{"formula": "rutile (titanium dioxide)", "case": "Ti-site W, charge +1, spin 1/2, about D2h symmetry, nucleus: O with 1 W at 1.92 Å and 2 Ti at 2.05 Å, 1.92 Å from the atom with the most spin, mean of 2 alike", "xc": "r²SCAN on HSE06 geometries", "remark": "in a test radical the isotropic part was over 25% off the all-electron value", "isotropic ¹⁷O hyperfine coupling a [MHz]": 1.68, "axial ¹⁷O hyperfine coupling b (A∥ = a + 2b) [MHz]": 0.99}
{"formula": "beta-gallium oxide", "case": "N interstitial defect, charge 0, spin 1/2, about C1 symmetry, nucleus: O with 3 Ga at 1.83 to 1.97 Å, 3.63 Å from the atom with the most spin", "xc": "r²SCAN on HSE06 geometries", "remark": "in a test radical the isotropic part was over 25% off the all-electron value", "isotropic ¹⁷O hyperfine coupling a [MHz]": -9.67, "axial ¹⁷O hyperfine coupling b (A∥ = a + 2b) [MHz]": -2.23}
{"formula": "α-quartz SiO2", "sg": "P3221", "case": "Cr on Si's site, charge 0, spin 1, about C2 symmetry, nucleus: O with 2 Si at 1.61 to 1.62 Å, 3.53 Å from the atom with the most spin, mean of 2 alike", "xc": "HSE06", "isotropic ¹⁷O hyperfine coupling a [MHz]": -0.53, "axial ¹⁷O hyperfine coupling b (A∥ = a + 2b) [MHz]": -0.28, "quadrupole coupling eQVzz/h of ¹⁷O [MHz]": -5.43, "field-gradient asymmetry η": 0.19, "net spin on the atom (in its Voronoi cell) [electrons]": 0.001, "net p spin on the atom (in its PAW sphere) [electrons]": 0.001}
{"formula": "monoclinic hafnium oxide", "sg": "No. 14", "case": "Hf-site In, charge 0, spin 1/2, about C1 symmetry, nucleus: O with 3 Hf at 2.09 to 2.15 Å and 1 O at 2.33 Å, 2.33 Å from the atom with the most spin", "xc": "PBEsol on HSE06 geometries", "remark": "a lower, rearranged state exists", "isotropic ¹⁷O hyperfine coupling a [MHz]": -28.7, "axial ¹⁷O hyperfine coupling b (A∥ = a + 2b) [MHz]": -46.2, "quadrupole coupling eQVzz/h of ¹⁷O [MHz]": -4.40, "net spin on the atom (in its Voronoi cell) [electrons]": 0.298}